{"compound": "amorphous InGaZnO4 of low density (5.24 g/cm³)", "system": "O atom (neighbours Ga at 1.80 Å (which has 4 O), Zn at 1.92 Å (4 O), Zn at 1.94 Å (2 O); 2.68 Å from the defect) at an O vacancy (charge 0; the missing O was bonded to 1 Ga and 2 Zn; nearest metals Zn at 1.4 Å, Zn at 1.6 Å, Ga at 1.6 Å, Zn at 3.5 Å and Ga at 3.6 Å)", "method": "r2SCAN", "remark": "not checked against measurements; a learned potential made the glass; with the core hole its sign may differ", "initial-state O 1s binding-energy shift (relative to its element's mean in the defect-free film) [eV]": -0.14, "initial-state O 1s binding-energy shift (relative to the same atom without the defect) [eV]": 0.23}